DFT results

At the PBEsol ΔSCF on r2SCAN geometries level, Ti-site Ag in rutile TiO2 (#136) (charge -3, atom: Ti with 6 O at 1.85 to 2.02 Å, 2.9 Å from the defect) (remark: such values missed their lab check, which had only other elements; less sure, as charge may have moved towards the hole) shows an EB(Ti 2p) − EB(Ti 2p, perfect crystal) of -0.48 eV.

According to harmonic transition-state theory on r2SCAN+rVV10//rev-vdW-DF2, the reaction (CH3)2NNH2* → CH3N(CH2)NH2* + H* on Mo(110) precovered with 10.7 F per nm² (1.12 nm² cell) (remark: the same calculation in rev-vdW-DF2 missed its lab check on clean surfaces' barriers; the layer has a lower arrangement that the search missed; the barrier may be too high, as the path starts above the reactants' lowest state; the layer rearranges into a higher form than its reference, and a lower one may exist; any barrier to entering the layer is left out; may be too fast, as any rise to the separated fragments isn't counted) has a log10 of the reactive uptake coefficient at 300 °C, excluding site blocking by the layer of 0.0.